Calculated properties

| crystal | system | functional | result |
|---|---|---|---|
| reactant-side complex along the gas-phase reaction path from MoOF4 + Si(OH)(NH2)3 to MoO(OSi(NH2)3)F3 + HF | singlet; second reactant: a molecular model of a silanol on nitride; surface modeled: silicon nitride | ωB97X-D3(BJ) | relative entropy at 298 K and 1 bar (vs. separated reactants) -176.6 J/(mol K); molybdenum–nitrogen interatomic distance for the additional bond joining the reactants 2.40 angstrom; Mayer bond order of the extra molybdenum–nitrogen bond connecting the two reactant fragments 0.42; total Hirshfeld charge of the reactant 1 fragment -0.14 e |
| complex between the products SiH2N(CH3)2 and OH of the gas-phase SiH3N(CH3)2 + O abstraction reaction | S = 1 | ωB97X-D3(BJ) | relative entropy at 298 K and 1 bar (vs. separated reactants) -105.1 J/(mol K); total Hirshfeld charge of the reactant 1 fragment 0.21 e; sum of atomic spin populations over the first reactant 1.03 |
| product-side complex on the gas-phase ligand-exchange pathway from RhCl(PF3)2 + Zn(C2H5)2 to Rh(C2H5)(PF3)2 + Zn(C2H5)Cl | total electron spin 0 | ωB97X-D3(BJ) | relative entropy at 298 K and 1 bar (vs. separated reactants) -179.8 J/(mol K); rhodium–zinc interatomic distance for the additional bond joining the reactants 2.47 angstrom; Mayer bond order of the extra rhodium–zinc bond connecting the two reactant fragments 0.33; total Hirshfeld charge of the reactant 1 fragment -0.10 e |
| reactant complex for gas-phase oxidative addition of HCl to Ru(CH2CHCHCH2)(CO)2 to give RuH(CH2CHCHCH2)Cl(CO)2 | total electron spin 0 | ωB97X-D3(BJ) | relative entropy at 298 K and 1 bar (vs. separated reactants) -130.7 J/(mol K); total Hirshfeld charge of the reactant 1 fragment -0.17 e |